First-principles data

When tetragonal Al1 Ca2 Cu3 Si4 (P-4m2) is calculated with r²SCAN, the R(450 nm) is 46 %, the R(550 nm) is 47 %, the R(633 nm) is 44 % and the R(650 nm) is 43 %.
We ran r²SCAN on Ni2Cu3Al (Cmmm) and found that its R(450 nm) is 58 %, its R(550 nm) is 57 %, its R(633 nm) is 61 % and its R(650 nm) is 61 %.
When orthorhombic Al2 Mg5 (Ibam) is calculated with r²SCAN, the R(450 nm) is 83 %, the R(550 nm) is 82 %, the R(633 nm) is 80 % and the R(650 nm) is 80 %.
We ran r²SCAN on hexagonal Mg3 Pd2 Y1 (P6/mmm) and found that its R(450 nm) is 45 %, its R(550 nm) is 57 %, its R(633 nm) is 72 % and its R(650 nm) is 74 %.
We ran r²SCAN on Ni2SnSb (P-6m2) and found that its R(450 nm) is 43 %, its R(550 nm) is 50 %, its R(633 nm) is 54 % and its R(650 nm) is 55 %.
We ran r²SCAN+rVV10 on monoclinic As2 Sb1 (C2/m) and found that its R(450 nm) is 41 %, its R(550 nm) is 38 %, its R(633 nm) is 39 % and its R(650 nm) is 39 %.
We ran r²SCAN on orthorhombic Cr1 W5 (Cmmm) and found that its R(450 nm) is 56 %, its R(550 nm) is 55 %, its R(633 nm) is 55 % and its R(650 nm) is 55 %.
We ran r²SCAN on cubic Ag1 Ca1 Ga1 Mg1 (F-43m) and found that its R(450 nm) is 64 %, its R(550 nm) is 73 %, its R(633 nm) is 73 % and its R(650 nm) is 73 %.